Calculated properties

Calculations on the (001) face of Sr2Gd5As5O2 (I4/mmm, #139) with r²SCAN yield a work function φ of 2.02 eV. With r²SCAN, we obtain for the (001) face of Hf3Os2Bi2 (I4/mmm, #139) a surface formation energy of 0.07 J/m2.